HSE06 hybrid DFT gives F_{O}-Nb_{Hf} in monoclinic HfO2 (charge +1, spin 1/2, on the O site with 3 Hf at a mean 2.08 Å, about C1 symmetry, nucleus: F with 2 Hf at 2.13 to 2.25 Å and 1 Nb at 2.22 Å, part of the defect, 2.22 Å from the atom with the most spin) (remark: in a test radical the isotropic part was over 25% off the all-electron value) an a_iso(¹⁹F) of 5.91 MHz and a ¹⁹F dipolar hyperfine coupling T (A∥ = A_iso + 2T) of 22.7 MHz.
r²SCAN on HSE06 geometries predicts that F_{O}-Y_{Zr} in HfO4Zr (space group Pc, monoclinic) (polar orthorhombic phase, Hf and Zr in alternate (001) planes, charge +1, spin 1/2, on the O site with 1 Hf and 2 Zr at a mean 2.11 Å, about C1 symmetry, nucleus: F with 1 Hf at 2.17 Å, 1 Y at 2.20 Å, 1 Zr at 2.27 Å and 1 O at 2.41 Å, part of the defect, 3.18 Å from the atom with the most spin) (remark: a lower, rearranged state exists; in a test radical the isotropic part was over 25% off the all-electron value) has an a_iso(¹⁹F) of -0.20 MHz and a ¹⁹F dipolar hyperfine coupling T (A∥ = A_iso + 2T) of 1.30 MHz.
DD-PBE0 on HSE06 geometries predicts that Cl on C's site next to interstitial F in 4H-SiC (space group P63mc) (4H polytype, charge +1, spin 1/2, on the hexagonal site of C, about C1 symmetry, nucleus: F with 1 Si at 1.75 Å, part of the defect, 2.81 Å from the atom with the most spin) has an a_iso(¹⁹F) of -1.28 MHz, a ¹⁹F dipolar hyperfine coupling T (A∥ = A_iso + 2T) of 1.77 MHz and an atomic spin population (Voronoi partitioning) of 0.006 electrons.
PBEsol on HSE06 geometries predicts that F_{O}-Zn_{Al} in alpha-Al2O3 (charge +1, spin 1/2, about C1 symmetry, nucleus: F with 2 Al at 1.89 to 1.96 Å, part of the defect, 2.72 Å from the atom with the most spin) (remark: in a test radical the isotropic part was over 25% off the all-electron value) has an a_iso(¹⁹F) of -13.5 MHz and a ¹⁹F dipolar hyperfine coupling T (A∥ = A_iso + 2T) of 0.95 MHz.